Calculated properties

Rb2NaInF6 in I4/m (+3.6% biaxial strain in the (110) plane) was studied in DFT-PBEsol, where its strain energy equals 9.079 meV atom⁻¹ and its mean in-plane normal stress in the tension-positive convention equals 2.209 GPa. Within B3LYP, La2Pb2S3OCl2 in Pm is found to have a calculated minimum direct band gap of 3.064 eV. Within DFT (LDA), Ca2Pd3Ag in R-3m is found to have a volume of 18 Å3/atom. CoPdCu2N in P4/mmm, No. 123 (-1.5% biaxial strain in the (001) plane) was studied in DFT-PBEsol, where its lowest Γ-point phonon frequency excluding acoustic modes (imaginary reported as negative) equals 130.1 cm⁻¹. Within HISS, HgCd5S4Te2 in R3, No. 146 is found to have a bulk modulus K of 54 GPa. CaHe2TiF6 in Fm-3m, No. 225 was studied in DFT-PBEsol, where its bulk modulus K equals 61 GPa. NaCuGaBO4 in I-4 was studied in DFT-r2SCAN, where its me* equals 0.40 m0. Ta2CrIr in P4/mmm, No. 123 (-3.6% biaxial strain in the (001) plane, other dimensions held) was studied in DFT-PBEsol (remark: without LO-TO splitting), where its top zone-centre optical mode equals 302 cm⁻¹. GaAl5PAs5 in P3m1, No. 156 (+2.4% biaxial strain in the (0001) plane, other dimensions held) was studied in evGW0@r2SCAN, where its calculated band-gap energy equals 2.1 eV. Within r2SCAN+rVV10, WO2Cl2 in Cmcm, No. 63 (remark: without LO-TO splitting) is found to have a top zone-centre optical mode of 794 cm⁻¹. Within DFT-HSE06, AuMgBi in P3m1 is found to have a stiffness matrix element C13 of 29.07 GPa, a stiffness matrix element C33 of 45.08 GPa, a stiffness matrix element C44 of 1.65 GPa, a Poisson's ratio (Voigt–Reuss–Hill average) of 0.432, a vL (polycrystal) of 2.279 km s⁻¹ and a vt (polycrystal) of 0.790 km s⁻¹. Within DFT (LDA), InGe2Te3 in P-3m1 is found to have a volume of 27 Å3/atom.